First-principles data

With hybrid DFT (HSE06), we obtain for a magnesium vacancy defect in MgCdO2 (space group R3m) a (+2/+1) defect level above the top of the valence band of 0.08 eV and a (+2/+1) defect level below the bottom of the conduction band of 2.09 eV.
Calculations on MgZrMn2Ge2 (space group P4mm) with r2SCAN + SOC yield a magnetocrystalline anisotropy constant of -0.87 MJ/m³ and an E_MCA of -0.28 meV per magnetic atom.
Calculations on C4H4Li2O6 (space group C2221) (at 300 K) with r2SCAN+rVV10 yield a κ_lat (a axis) of 4.7 W/mK, a phonon thermal conductivity along b of 3.7 W/mK and a κL,c of 2.1 W/mK.
With DFT (r2SCAN), we obtain for RbCr4O8 (space group I4/m) a stiffness constant D in the magnon dispersion E = Dq² of 213 meV Å² and an exchange stiffness coefficient of 5.4 pJ/m.
Calculations on gallium-site magnesium in BaNdGaO4 (space group P2_12_12_1) (under the most favorable growth conditions for the defect) with r2SCAN with HSE06 band edges yield a defect formation energy of the 0 charge state for EF at the valence band edge of 1.43 eV.
With DFT (r2SCAN), we obtain for Ca3Ce2NpN6 (space group C2/m) an average Ca Bader charge of 1.46 e, an average Ce Bader charge of 1.97 e, an average Np Bader charge of 2.10 e and an average N Bader charge of -1.74 e.
Calculations on scandium niobate (space group Pnc2) with r2SCAN with HSE06 band edges (remark: only lower bounds) yield a p-type pinning level above the valence band edge of 2.18 eV and a depth of the n-type pinning level below EC of 0.47 eV.
With r2SCAN+rVV10, we obtain for tetragonal TaAs(001)/B2 YAg(100) (remark: the work of separation and contact potential missed their lab checks) a work of separation W_sep of 2.37 J m⁻² and a minimum distance across the interface d_min of 2.69 angstrom.
With r2SCAN+rVV10 shifted to the HSE06 gap, we obtain for C24H26N4S2 (space group P-1) an ideal solar cell efficiency η (thickness L = 0.5 μm, direct absorption) of 3.8 %.
With r2SCAN+rVV10, we obtain for Ba6IrTe2I3 (space group C2/m) a ΔHf of -1.6 eV/atom.
With r2SCAN + SOC, we obtain for Bi3InO7 (space group C2221) (remark: The undoped crystal's own electrons and holes change the coefficient by 10 μV/K or more up to 10¹⁹ per cm³ at 300 K, up to 10²⁰ at 600 K and up to 10²¹ at 900 K, and the second set's often at heavier doping and lower temperature too. Those values hang on the gap, and on giving electrons and holes the same relaxation time. r2SCAN usually makes a gap too narrow. HSE06 gives these bands a gap of 0.39 eV) a S (undoped, τ ∝ 1/DOS, 900 K) of 62 uV/K.
With HSE06 + SOC, we obtain for holes in MoAl5 (space group P6322) a maximum power factor per unit relaxation time (PF/τ) at 600 K of 0.77 ×10¹⁰ W/(m K² s) and a maximum power factor per unit relaxation time (PF/τ) at 900 K of 0.94 ×10¹⁰ W/(m K² s).